Computed values

crystal, theory, remark, result
I4/mmm OsAl2(001) on P63/mmc CuScO2(10-10), r²SCAN+rVV10 with HSE06 band edges, -, valence-band offset (OsAl₂ minus CuScO₂) 1.45 eV; conduction-band offset (OsAl₂ minus CuScO₂) -1.17 eV
KNbO₃(010) on an YFeO₃(001) substrate, r²SCAN+rVV10 with HSE06 band edges, -, valence-band offset (KNbO₃ minus YFeO₃) -1.17 eV; conduction-band offset (KNbO₃ minus YFeO₃) -1.51 eV
NaF(100) on a HfS₂(0001) substrate, r²SCAN+rVV10 with HSE06 band edges, -, valence-band offset (NaF minus HfS₂) -1.97 eV; conduction-band offset (NaF minus HfS₂) 5.02 eV
"CuGaSe₂(101) on a ZnSiAs₂(101) substrate, fit 2", r²SCAN+rVV10 with dielectric-dependent hybrid r²SCAN band edges, this method missed its lab check, valence-band offset (CuGaSe₂ minus ZnSiAs₂) -0.46 eV; conduction-band offset (CuGaSe₂ minus ZnSiAs₂) -0.92 eV